## bare C54-TiSi2(001), surface Ti atom (bonded to 4 Si, and to 2 O and Ru of the adsorbate; level with the adsorbate-free surface's top heavy atom) beside reacted RuO4 (split into O3Ru (on Si and Ti) and O (on Si and Ti)), coverage 0.64 per nm²
PBEsol ΔSCF on r²SCAN+rVV10 geometries results
remark: its lab check passed, but had no case like this; the thin slab distorts; the surface is metastable, as it has a lower form; its calibration, in a metal, may not carry over; other products may be lower
Ti 2p3/2 XPS peak position on a Fermi-referenced binding-energy scale calibrated with one measured line: 454.27 eV

## bixbyite In$_2$O$_3$ (Ia$\bar{3}$, cubic), Ru$_\text{In}$, charge +2, spin 3/2, on the In site with 6 O at a mean 2.18 Å, about S6 symmetry, nucleus: O with 1 Ru at 1.96 Å and 3 In at 2.24 to 2.33 Å, 1.96 Å from the atom with the most spin, mean of 6 alike
hybrid DFT (HSE06) results
¹⁷O A-tensor eigenvalue of smallest magnitude: 4.42 MHz
¹⁷O HFC principal value A$_{ii}$ (second largest in magnitude): -4.69 MHz
¹⁷O principal hyperfine coupling constant (largest in magnitude): -7.42 MHz
A$_{iso}$^core(¹⁷O): 3.72 MHz